Experimentally, RbI (Fm-3m) has a bulk modulus of 10.5 GPa (NaCl structure, 298 K, adiabatic). PBEsol, Reuss's bound at 300 K, on the crystal relaxed again in that gives rock-salt RbI (Fm-3m) a compression modulus of 9 GPa.